Calculated properties

PBE+D3(BJ) predicts that cubic strontium fluoride (+1.6% biaxial strain in the (110) plane, other dimensions held) has an E(ε) − E(0) of 4.739 meV per atom and an avg. in-plane stress (+ = tension) of 2.731 GPa. GGA-PBE gives Rb4PtPdF12 (R-3m) (-0.8% biaxial strain in the (0001) plane) an E(ε) − E(0) of 0.257 meV per atom and an avg. in-plane stress (+ = tension) of -0.211 GPa. WC gives fluorite cadmium fluoride (-3.6% biaxial strain in the (001) plane) (remark: doubtful: it includes the strain energy of another functional's geometry) an E(ε) − E(0) of 21.39 meV per atom. GGA-PBEsol gives Hf2ZrTiO8 (C222) (+2.4% biaxial strain in the (001) plane) an E(ε) − E(0) of 8.519 meV per atom and an avg. in-plane stress (+ = tension) of 4.368 GPa. MACE-MPA-0 (machine-learned potential) predicts that Mg2ZnO3 (C2/m) (+0.75% biaxial strain in the (001) plane) has an E(ε) − E(0) of 1.130 meV per atom and an avg. in-plane stress (+ = tension) of 2.435 GPa. GGA-PBEsol predicts that ScIn2AlO6 (R3) (+3% uniaxial strain along [1-100], other dimensions held) has an E(ε) − E(0) of 9.392 meV per atom and a uniaxial tensile stress (negative in compression) of 9.155 GPa. PET-OMAD-S (machine-learned potential) gives ordered Zr0.25Ti0.75Si (Pm) (-3.6% uniaxial strain along [100], other dimensions held) an E(ε) − E(0) of 20.11 meV per atom and a uniaxial tensile stress (negative in compression) of -12.18 GPa. GGA-PBE predicts that rubidium auride (Pm-3m) (+2.25% biaxial strain in the (001) plane) has an E(ε) − E(0) of 2.595 meV per atom and an avg. in-plane stress (+ = tension) of 0.521 GPa. GGA-PBEsol gives magnesium orthosilicate (P-3m1) (-3% biaxial strain in the (10-10) plane) an E(ε) − E(0) of 16.00 meV per atom and an avg. in-plane stress (+ = tension) of -8.268 GPa. GGA-PBE gives ordered Ge0.75Si0.25 (P3m1) (+1.8% shear strain between [1-100] and [0001]) an E(ε) − E(0) of 0.908 meV per atom and a σ_shear of 0.708 GPa. PET-OMAD-S+D3(BJ) (machine-learned potential) predicts that Li4AlGa3O8 (P1) (+1.2% biaxial strain in the (001) plane) has an E(ε) − E(0) of 1.586 meV per atom and an avg. in-plane stress (+ = tension) of 2.067 GPa. r²SCAN predicts that perovskite cesium cadmium fluoride (+2.4% uniaxial strain along [001]) has an E(ε) − E(0) of 2.553 meV per atom and a uniaxial tensile stress (negative in compression) of 2.106 GPa. PBE+U predicts that ordered Mg0.75Zn0.25O (Pm-3m) (-0.5% uniaxial strain along [110]) has an E(ε) − E(0) of 0.270 meV per atom and a uniaxial tensile stress (negative in compression) of -1.319 GPa. MACE-MPA-0 (machine-learned potential) gives Hf4ZrCN4 (Imm2) (-0.8% biaxial strain in the (001) plane) an E(ε) − E(0) of 2.599 meV per atom and an avg. in-plane stress (+ = tension) of -4.436 GPa. PET-OMAD-S+D3(BJ) (machine-learned potential) predicts that BST50 (I4mm) (+1% uniaxial strain along [100]) has an E(ε) − E(0) of 1.029 meV per atom and a uniaxial tensile stress (negative in compression) of 2.769 GPa. PET-MAD-S 1.6 (machine-learned potential) predicts that cubic barium titanate (+0.75% biaxial strain in the (001) plane) has an E(ε) − E(0) of 1.446 meV per atom and an avg. in-plane stress (+ = tension) of 2.396 GPa. SevenNet-l3i5 (machine-learned potential) predicts that Mn2HfTiO6 (R3) (+1% biaxial strain in the (0001) plane) has an E(ε) − E(0) of 2.155 meV per atom and an avg. in-plane stress (+ = tension) of 2.950 GPa. PET-MAD-S 1.6 (machine-learned potential) predicts that RuRh (C2/m) (+0.8% biaxial strain in the (100) plane) has an E(ε) − E(0) of 3.077 meV per atom and an avg. in-plane stress (+ = tension) of 4.526 GPa. MACE-MPA-0+D3(BJ) (machine-learned potential) predicts that Zr2N2ClBr (Pmm2) (+1.6% biaxial strain in the (001) plane) has an E(ε) − E(0) of 5.881 meV per atom and an avg. in-plane stress (+ = tension) of 2.813 GPa. SevenNet-l3i5+D3(BJ) (machine-learned potential) predicts that sodium lanthanum titanate (I-42m) (+2.4% biaxial strain in the (100) plane, other dimensions held) has an E(ε) − E(0) of 16.45 meV per atom and an avg. in-plane stress (+ = tension) of 8.996 GPa. PET-MAD-S 1.6 (machine-learned potential) predicts that ScInO3 (R3c) (-2.4% biaxial strain in the (0001) plane) has an E(ε) − E(0) of 15.46 meV per atom and an avg. in-plane stress (+ = tension) of -8.515 GPa. CHGNet 0.3.0 (machine-learned potential) predicts that ordered In0.5Ga1.5O3 (Cm) (+1.2% biaxial strain in the (100) plane) has an E(ε) − E(0) of 1.552 meV per atom and an avg. in-plane stress (+ = tension) of 1.728 GPa. MACE-MPA-0 (machine-learned potential) predicts that MgCoO2 (Cm) (+0.5% biaxial strain in the (100) plane) has an E(ε) − E(0) of 0.360 meV per atom and an avg. in-plane stress (+ = tension) of 0.939 GPa. GGA-PBE gives ordered Si0.5Ge0.375Sn0.125 (Cm) (+1.6% uniaxial strain along [010]) an E(ε) − E(0) of 2.257 meV per atom and a uniaxial tensile stress (negative in compression) of 1.936 GPa. rigid-ion Morse (force field) predicts that Zr3GeO8 (Pmmm) (+3% uniaxial strain along [010], other dimensions held) has an E(ε) − E(0) of 15.99 meV per atom and a uniaxial tensile stress (negative in compression) of 13.49 GPa. PET-MAD-S 1.6 (machine-learned potential) predicts that a sheet of HfS2 (+1% uniaxial strain along a shortest lattice vector) has an E(ε) − E(0) of 0.826 meV per atom and an in-plane uniaxial stress (+ tensile, − compressive) of 0.695 N/m. GGA-PBEsol predicts that PtNiSi (F-43m) (-3% biaxial strain in the (110) plane) (remark: doubtful) has an E(ε) − E(0) of 22.42 meV per atom. PBE+D3(BJ) gives HfZrSe4 (C2/m) (+0.5% biaxial strain in the (100) plane) an E(ε) − E(0) of 0.511 meV per atom and an avg. in-plane stress (+ = tension) of 0.667 GPa. PET-OMAD-S (machine-learned potential) gives NiAl2In (P2/m) (-2.4% biaxial strain in the (001) plane) an E(ε) − E(0) of 7.385 meV per atom and an avg. in-plane stress (+ = tension) of -3.084 GPa. r2SCAN+rVV10 gives WMoSe4 (P-6m2) (+2.4% biaxial strain in the (0001) plane) an E(ε) − E(0) of 16.90 meV per atom and an avg. in-plane stress (+ = tension) of 5.231 GPa. GGA-PBEsol predicts that La2FeCoSi2 (P-4m2) (-2.25% biaxial strain in the (001) plane) has an E(ε) − E(0) of 12.12 meV per atom and an avg. in-plane stress (+ = tension) of -4.413 GPa. PET-OMAD-S (machine-learned potential) predicts that ordered Ge1.5Si1.5N4 (Cc) (+1% biaxial strain in the (100) plane) has an E(ε) − E(0) of 2.599 meV per atom and an avg. in-plane stress (+ = tension) of 3.635 GPa.